r2SCAN gives MnCoZn (I4mm) a nearest neighbours (Mn–Co) of 2.48 Å and a nearest neighbours (Co–Zn) of 2.51 Å.

r2SCAN+rVV10 gives Tl₂CeUS₄ (P2/m) a nearest neighbours (U–S) of 2.81 Å, a nearest neighbours (Ce–S) of 2.86 Å and a nearest neighbours (Tl–S) of 3.22 Å.

r2SCAN+rVV10 predicts that SrCeCuSe₂S (Cmcm) has a nearest neighbours (Cu–S) of 2.44 Å, a nearest neighbours (Cu–Se) of 2.45 Å, a nearest neighbours (Ce–S) of 2.83 Å and a nearest neighbours (Sr–S) of 3.03 Å.

r2SCAN gives Rb2RhCl2F4 (I4/mmm) a nearest neighbours (Rh–F) of 1.91 Å, a nearest neighbours (Rh–Cl) of 2.33 Å and a nearest neighbours (Rb–F) of 3.19 Å.

r2SCAN+rVV10 predicts that C₄H₁₄F₅InN₂ (Ibam) has a nearest neighbours (N–H) of 1.02 Å, a nearest neighbours (H–C) of 1.09 Å, a nearest neighbours (H–F) of 1.63 Å and a nearest neighbours (In–F) of 2.06 Å.

r2SCAN+rVV10 gives C₁₀H₄Cl₂N₄S₄ (P2₁/c) a nearest neighbours (C–H) of 1.08 Å, a nearest neighbours (C–N) of 1.28 Å, a nearest neighbours (N–S) of 1.64 Å, a nearest neighbours (C–Cl) of 1.71 Å and a nearest neighbours (C–S) of 1.79 Å.

r2SCAN gives Ca₅In₂P₆ (Pbam) a nearest neighbours (P–P) of 2.26 Å, a nearest neighbours (In–P) of 2.53 Å and a nearest neighbours (Ca–P) of 2.89 Å.

r2SCAN+rVV10 gives C₁₅H₁₁N₅O (P1̄) a nearest neighbours (C–H) of 1.08 Å, a nearest neighbours (N–N) of 1.30 Å, a nearest neighbours (C–N) of 1.32 Å, a nearest neighbours (C–C) of 1.36 Å and a nearest neighbours (O–N) of 1.36 Å.

r2SCAN+rVV10 predicts that Rb₃Os₂Br₉ (P6₃/mmc) has a nearest neighbours (Os–Br) of 2.50 Å and a nearest neighbours (Rb–Br) of 3.52 Å.

r2SCAN predicts that YAgGa₂ (Pnma) has a nearest neighbours (Ga–Ga) of 2.63 Å, a nearest neighbours (Ag–Ga) of 2.69 Å and a nearest neighbours (Y–Ga) of 2.97 Å.

r2SCAN gives RaGa₂O₄ (P6₃22) a nearest neighbours (Ga–O) of 1.83 Å and a nearest neighbours (Ra–O) of 2.94 Å.

r2SCAN gives NbMo₂Cr (F4̄3m) a nearest neighbours (Mo–Mo) of 2.71 Å, a nearest neighbours (Nb–Cr) of 2.71 Å and a nearest neighbours (Nb–Mo) of 2.71 Å.

r2SCAN gives AgBiO₂ (P6₃/mmc) a nearest neighbours (Ag–O) of 2.06 Å and a nearest neighbours (Bi–O) of 2.39 Å.

r2SCAN gives Zr4ON (C2/c) a nearest neighbours (Zr–N) of 2.24 Å and a nearest neighbours (Zr–O) of 2.27 Å.

r2SCAN predicts that Ce3NiPt2In3 (P-62m) has a nearest neighbours (Ni–In) of 2.70 Å, a nearest neighbours (Pt–In) of 2.99 Å and a nearest neighbours (Ce–Pt) of 3.04 Å.

r2SCAN gives SrRh₂H₇ (Cmmm) a nearest neighbours (Rh–H) of 1.71 Å and a nearest neighbours (Sr–H) of 2.49 Å.

r2SCAN gives Ca₆In₂NF (Fm3̄m) a nearest neighbours (Ca–N) of 2.37 Å, a nearest neighbours (Ca–F) of 2.57 Å and a nearest neighbours (Ca–In) of 3.50 Å.

r2SCAN+rVV10 gives Rb₃Y₂NpTe₆ (C2/m) a nearest neighbours (Y–Te) of 3.10 Å, a nearest neighbours (Np–Te) of 3.17 Å and a nearest neighbours (Rb–Te) of 3.58 Å.

r2SCAN predicts that MgTi4SnC2 (P-6m2) has a nearest neighbours (Ti–C) of 2.12 Å, a nearest neighbours (Ti–Sn) of 2.96 Å and a nearest neighbours (Mg–Mg) of 3.13 Å.

r2SCAN predicts that Ti₂Ni₂Sb (P4/mbm) has a nearest neighbours (Ni–Ni) of 2.37 Å, a nearest neighbours (Ti–Ni) of 2.59 Å and a nearest neighbours (Ni–Sb) of 2.60 Å.

r2SCAN gives RbK₂AlF₆ (P2₁/c) a nearest neighbours (Al–F) of 1.82 Å, a nearest neighbours (K–F) of 2.62 Å and a nearest neighbours (Rb–F) of 2.67 Å.

r2SCAN+rVV10 predicts that K₃Br₂F (Pnma) has a nearest neighbours (K–F) of 2.45 Å and a nearest neighbours (K–Br) of 3.28 Å.

r2SCAN gives Sc₈RuAg₂ (C2/m) a nearest neighbours (Sc–Ru) of 2.66 Å and a nearest neighbours (Sc–Ag) of 2.71 Å.

r2SCAN+rVV10 predicts that Ca₂ZnSbP (P2₁/m) has a nearest neighbours (Zn–P) of 2.25 Å, a nearest neighbours (Zn–Sb) of 2.61 Å and a nearest neighbours (Ca–P) of 2.79 Å.